* MnZnF2Cl2 [Cmmm], (100) surface plane, 13.6 Å thick film: DFT-PBEsol electron affinity 5.37 eV
* hexagonal rubidium antimonide [P6_3/mmc], (0001) surface plane, 5.6 Å thick film: DFT-PBEsol mean distance to the nearest neighbour 3.708 Å, distance between the film's outermost nuclei 3.788 Å, shortest distance between two atoms 3.629 Å
* tetragonal hafnium oxide, (101) surface plane, 11.9 Å thick film: DFT-HSE06 calculated band gap 5.86 eV [expt.: bulk HfO2 (phase not stated): band gap 5.68 eV (approximate value)]
* Au5CuSn6 [P-3m1], Zn substituting for Au (site 2 of 3), 20% Zn: r²SCAN+SOC density of states within about 0.4 eV of the Fermi level 0.345 states/eV per atom
* hafnium diselenide, Br replacing Se (BrSe) in a sheet, 12.5% Br substitution: DFT-PBE (remark: doubtful) work function 4.88 eV
* cristobalite-like germanium diselenide [I-42d], (110) surface plane, 8.1 Å thick film: PET-OMat-S (machine-learned potential) surface energy 0.39 J/m2
* TaW [Cmmm], (100) surface, 8.0 Å film: DFT-PBEsol density of states within about 0.2 eV of the Fermi level 1.045 states/eV per atom
* HfTiV2O8 [Pm]: revTPSS (remark: doubtful) electron effective mass 1.69 m_e